Computed values

PET-OMAD-S+D3(BJ) (machine-learned potential) run on 2H-SiC (P63mc), started as wurtzite finished: ΔE (vs. P3m1 phase) = 3.20 meV atom⁻¹